DFT results

dissociation of adsorbed RhCl3 into adsorbed RhCl2 and Cl on Al-precovered Rh(111) (11.9 Al atoms per nm²), 1.01 nm² cell; rev-vdW-DF2 (remark: this method missed its lab check on clean surfaces' barriers; the search may have missed a lower arrangement of the layer; no saddle, as the path falls straight to the products; a reactant or product has no intact minimum); E_max of the proposed path vs. gas-phase reactant: -2.73 eV
reaction AlH3(N(CH3)3)* → AlH3* + N(CH3)3* on Al-terminated θ-CuAl2(001) precovered with 2.2 hfac per nm², 1.83 nm² cell, hfac: hexafluoroacetylacetonate; r2SCAN+rVV10//rev-vdW-DF2 (remark: the same calculation in rev-vdW-DF2 missed its lab check on clean surfaces' barriers; the layer has a lower arrangement that the search missed; the surface itself rearranges; counts from the reactant's rearranged layer; the search may have missed a lower arrangement of the layer; no saddle, and the path may rise further); E_max of the proposed path vs. gas-phase reactant: -1.36 eV
surface reaction MoOF₄_ads → MoF₄_ads + O_ads on Mo(110) with 10.7 × 10¹⁴ cm⁻² of preadsorbed F, surface cell area 1.12 nm²; r2SCAN+rVV10//rev-vdW-DF2 (remark: the same calculation in rev-vdW-DF2 missed its lab check on clean surfaces' barriers; the layer has a lower arrangement that the search missed; the layer rearranges into a higher form than its reference, and a lower one may exist; the barrier may be far too high, as the top wasn't joined to the reactant; no saddle, as the path falls straight to the products); E_max of the proposed path vs. gas-phase reactant: -2.72 eV
O₃(ads) → O₂(ads) + O(ads) on MeCp-covered Ru(0001) (1.9 MeCp/nm²), surface cell area 1.59 nm²; rev-vdW-DF2 (remark: this method missed its lab check on clean surfaces' barriers; no saddle, as the path falls straight to the products; a reactant or product has no intact minimum); E_max of the proposed path vs. gas-phase reactant: -3.78 eV
formation of Al(CH₃)₂* and Cl* from Al(CH₃)₂Cl* on the Al/Sc-terminated Al₃Sc(111) slab at an initial coverage of 10.3 Sc* per nm², surface cell area 1.16 nm²; optB88-vdW//rev-vdW-DF2 (remark: the same calculation in rev-vdW-DF2 missed its lab check on clean surfaces' barriers; no saddle was found on the path); E_max of the proposed path vs. gas-phase reactant: -2.89 eV
breakup of surface-bound SiHI₃ into an adsorbed SiHI₂ fragment and one iodine adatom on the scandium/silicon-terminated (010) face of ScSi (c the shortest axis, b the longest); r2SCAN+rVV10//rev-vdW-DF2 (remark: the same calculation in rev-vdW-DF2 missed its lab check; it probably has a faster way to split; no saddle, as the path falls straight to the products; a reactant or product has no intact minimum); E_max of the proposed path vs. gas-phase reactant: -4.30 eV
reaction AlH3(N(CH3)3)* → AlH3* + N(CH3)3* on Al/Ir-terminated IrAl(110) precovered with 9.8 F per nm², surface cell area 1.02 nm²; optB88-vdW//rev-vdW-DF2 (remark: the same calculation in rev-vdW-DF2 missed its lab check on clean surfaces' barriers; the layer has a lower arrangement that the search missed; the surface itself rearranges; counts from the reactant's rearranged layer; the search may have missed a lower arrangement of the layer; may include a further rebuilding of the surface; no saddle was found on the path); E_max of the proposed path vs. gas-phase reactant: -3.93 eV
surface reaction IrCl(CO)₃_ads → Ir(CO)₃_ads + Cl_ads on Ir(111) with 21.3 × 10¹⁴ cm⁻² of preadsorbed B, surface cell area 1.03 nm²; r2SCAN+rVV10//rev-vdW-DF2 (remark: the same calculation in rev-vdW-DF2 missed its lab check on clean surfaces' barriers; the surface itself rearranges; the layer rearranges into a higher form than its reference, and a lower one may exist; the search may have missed a lower arrangement of the layer; no saddle, as the path falls straight to the products); E_max of the proposed path vs. gas-phase reactant: -2.66 eV
SiH₃CH₃(ads) → SiH₂CH₃(ads) + H(ads) on Si-terminated PtSi(011), axes b < a < c, at an Pt precoverage of 17.7 nm⁻², surface cell area 1.58 nm²; r2SCAN+rVV10//rev-vdW-DF2 (remark: the same calculation in rev-vdW-DF2 missed its lab check on clean surfaces' barriers; no saddle was found on the path); E_max of the proposed path vs. gas-phase reactant: -0.49 eV; ΔE_max of the proposed path (covered − clean surface, gas-phase reference): -0.39 eV
the reaction PF3* → PF2* + F* on Al-terminated Ni2Al3(10-11); r2SCAN+rVV10//rev-vdW-DF2 (remark: the same calculation in rev-vdW-DF2 missed its lab check; no saddle, as the path falls straight to the products; further bonds break past the saddle; the top lies below the separated reactants or products); E_max of the proposed path vs. gas-phase reactant: -1.95 eV
reaction Mo(C6H6)2* → Mo(cyclo[CCHCHCHCHCH])(C6H6)* + H* on Si-terminated tetragonal MoSi2(112); RPBE//rev-vdW-DF2 (remark: the barrier may be too low, as DFT didn't follow the whole path; the barrier may be far too high, as the top wasn't joined to the reactant; no saddle, as the path falls straight to the products); E_max of the proposed path vs. gas-phase reactant: 0.78 eV
dissociation of adsorbed CoH(PF₃)₄ into adsorbed CoH(PF₃)₃ and PF₃ on Si-terminated CoSi₂(111) with 6.1 preadsorbed Co atoms per nm², surface cell area 1.49 nm²; optB88-vdW//rev-vdW-DF2 (remark: the same calculation in rev-vdW-DF2 missed its lab check on clean surfaces' barriers; the program warned about an electronic state; no saddle, as the path falls straight to the products; further bonds break past the saddle); E_max of the proposed path vs. gas-phase reactant: -1.13 eV